Calculated properties

## In₂P₂S₂TeSe₅ [P1]
SCAN+rVV10 results
remark: doubtful: it includes the strain energy of another functional's geometry
energy of mixing ΔE_mix (reference states: InPSSe₃ and InPSTe₃, both in space group P1): 7.185 meV atom⁻¹